First-principles data

[TM] Al8Cu2IrRu in P422, No. 89, point defect V(Cu)^0 (next to 8 Al and 2 Ir), 48-atom cell: density of states within about 0.4 eV of the Fermi level = 0.433 states/eV per atom
[PBEsol] ZnCa4Sr3 in P4/mmm, No. 123: lowest optical phonon at the zone centre (negative if imaginary) = 35.81 cm⁻¹
[MS-PBEl] CaSr2O3 in P-3m1, No. 164, point defect Rb(Sr), 1 in 8 (remark: doubtful: it includes the strain energy of another functional's geometry): substitution energy = 4.90 eV
[HSE06] BiTi2 (100) surface in I4/mmm, No. 139, 10.2 Å film: density of states within about 0.2 eV of the Fermi level = 0.874 states/eV per atom